{"compound": "La5Si2Te", "space_group": "#140", "method": "r2SCAN", "average Bader charge of La [e]": 1.00, "average Bader charge of Si [e]": -1.71, "average Bader charge of Te [e]": -1.57}
{"compound": "VZn2In", "space_group": "P4/mmm", "method": "r2SCAN", "EFG Vzz (V) [×10²¹ V/m²]": 1.22, "EFG asymmetry parameter η at the V site": 0.00, "magnitude of CQ(V) [MHz]": 1.53, "highest V NQR frequency [MHz]": 0.328, "EFG Vzz (Zn) [×10²¹ V/m²]": 3.23, "EFG asymmetry parameter η at the Zn site": 0.60}
{"compound": "O11Zr6", "space_group": "#25", "method": "r2SCAN", "stiffness coefficient c11 [GPa]": 332, "stiffness coefficient c12 [GPa]": 185, "stiffness coefficient c13 [GPa]": 59.3, "stiffness coefficient c22 [GPa]": 371, "stiffness coefficient c23 [GPa]": 67.9, "stiffness coefficient c33 [GPa]": 280}
{"compound": "PaS8Ti4", "space_group": "#166", "method": "r2SCAN", "Pa atomic magnetic moment μ(Pa) [Bohr magnetons]": 0.20}
{"compound": "Cs3La2Se6Tb", "space_group": "#12", "method": "r2SCAN+rVV10", "mean atomic volume [A^3/atom]": 34.5}
{"compound": "Hf3Zr2Bi2", "space_group": "C2/m", "method": "r2SCAN", "average interband dielectric loss factor ε″ over the 800–2500 nm band": 32}
{"compound": "Al3Zn13", "space_group": "#38", "method": "r2SCAN", "shear modulus G [GPa]": 12.2, "modulus of elasticity [GPa]": 35.0, "Poisson's ratio σ": 0.43, "crystal density [g/cm³]": 6.53, "bulk modulus B [GPa]": 78.9, "universal elastic anisotropy index": 5.2}
{"compound": "Cl5CuK2Sr", "space_group": "#36", "method": "r2SCAN+rVV10", "conduction-band density-of-states effective mass [m₀]": 0.45, "Nc at room temperature [cm⁻³]": 7.7e+18, "energy separation to the next conduction band [eV]": 0.44, "hole effective mass [m₀]": 3.7, "mh* (DOS) [m₀]": 5.2, "Nv at room temperature [cm⁻³]": 2.9e+20}
{"compound": "Li3UV2S6", "space_group": "C2/m", "method": "r2SCAN", "electron effective mass at 4° from the a axis [m₀]": 2.8, "me*[010] [m₀]": 3.5, "electron effective mass at 4° from the normal to the ab plane [m₀]": 5.1}
{"compound": "KZnNpSe3", "space_group": "Cmcm", "method": "r2SCAN+rVV10", "magnetic moment [μB/atom]": 0.67}
{"compound": "SrAg2ZnIn", "space_group": "Imm2", "method": "r2SCAN", "Ag 4d PDOS per atom integrated over occupied states": 9.9, "silver 4d band centre (filled states only, Fermi level at zero) [eV]": -5.01, "Zn 3d PDOS per atom integrated over occupied states": 10, "zinc 3d band centre (filled states only, Fermi level at zero) [eV]": -7.49, "In 5s PDOS per atom integrated over occupied states": 1.6, "indium 5s band centre (filled states only, Fermi level at zero) [eV]": -5.44}
{"compound": "ordered SrTe0.8Se0.2", "space_group": "#139", "method": "r2SCAN+rVV10", "energy separation between the two highest valence bands [eV]": 0.00}
{"compound": "C10H8F3NO", "space_group": "#2", "method": "r2SCAN+rVV10", "calculated band gap [eV]": 3.26}
{"compound": "Ta4CrRu3", "space_group": "P4/mmm", "method": "r2SCAN", "magnetic moment [μB/atom]": 0.06}
{"compound": "W2Ni6Ru", "space_group": "C2/m", "method": "r2SCAN", "intraband plasma frequency [eV]": 3.29, "√⟨v_F²⟩ [×10⁵ m/s]": 2.62, "electrical resistivity times electron MFP [×10⁻¹⁶ Ω m²]": 13.2, "ħω_p,min [eV]": 2.94, "largest principal value of ωp [eV]": 3.74, "resistivity–mean free path product along the best axis [×10⁻¹⁶ Ω m²]": 10.3}
{"compound": "Ca2O6PtSn", "space_group": "#14", "method": "r2SCAN", "mean atomic volume [A^3/atom]": 12.0}